According to r2SCAN, inverse spinel magnesium orthostannate [Imma] has a root mean square displacement (RMSD) of O along the crystallographic a axis at 298 K of 0.072 Å, an rms displacement u_rms of O along [010] at T = 298 K of 0.069 Å and an rms vibrational amplitude of oxygen in the c direction at 298 K of 0.070 Å. According to HSE06 + spin-orbit coupling, hole transport in Mg3Nb6O11 [P-3m1] has a Seebeck coefficient S at T = 900 K and doping concentration 1e+18 cm⁻³ of 577 μV/K, a Seebeck coefficient S at T = 900 K and doping concentration 1e+19 cm⁻³ of 588 μV/K, a Seebeck coefficient S at T = 900 K and doping concentration 1e+20 cm⁻³ of 394 μV/K and a Seebeck coefficient S at T = 900 K and doping concentration 1e+21 cm⁻³ of 205 μV/K.